When an In atom (bonded to 6 O at 2.08 to 2.37 Å) in amorphous InGaZnO4 generated with a cooling rate of 270 K/ps (melt-quench model no. 6, without defects) is calculated with r²SCAN with semicore states (remark: such values missed their lab check, which had only other elements; a learned potential made the glass), the quadrupole coupling C_Q of ¹¹⁵In is 238 MHz.